diffusion of the pair of substitutional Ti and a vacancy on Al sites along the Σ3 (112)[1-10] symmetric tilt grain boundary in L12 Al3Sc | PBEsol (remark: not checked against measurements) | ΔE_m ([11̄0]): 2.30 eV | ΔE_m ([111̄]): 2.15 eV
CH₂CN adsorbed on RuAl(110) exposing both Al and Ru atoms | rev-vdW-DF2 | minimum adsorbate–surface C–Ru distance: 2.09 Å | minimum adsorbate–surface N–Al distance: 1.87 Å | minimum adsorbate–surface N–Ru distance: 2.10 Å | internal C-H bond length of the adsorbate: 1.09 Å | intra-adsorbate C–C bond length: 1.42 Å | internal C-N bond length of the adsorbate: 1.32 Å
oxygen vacancy in amorphous tin–zinc oxide (Sn:Zn atomic ratio 2:1), site-averaged, E_F at the CBM, relative to ½O₂ | DD-PBE0 (remark: a learned potential made the glass; not checked against measurements) | E_form, charge state +2: 3.11 eV
CH₃OH* dissociating to CH₂OH* + H* on Rh(111) at 2.5 Me-amd/nm², 1.57 nm² cell, Me-amd: N,N'-dimethylacetamidinate | RPBE//rev-vdW-DF2 (remark: any barrier to entering the layer is left out) | E_TS relative to the gas-phase reactant: 1.13 eV